TiPtCuAl₃(010) surface (Amm2), 3.7 Å thick film by DFT-r2SCAN => vacuum work function 3.99 eV
Ti2GaSi, (010) film, about 10 Å thick (on the ordered crystal's own axes) by DFT-PBE (remark: doubtful: a missing or small moment may come from starting with too little spin, or none) => vacuum work function 4.23 eV
PdNiGe₂(100) surface (Pmn2₁), 3.6 Å thick film by DFT-PBE => vacuum work function 4.82 eV
Hf₄PtCd, film, in (100) orientation,, film thickness ca. 12 Å, Miller indices {001} in the underlying tetragonal lattice, Ta substitution at the outermost Hf positions by PW91 => vacuum work function 4.01 eV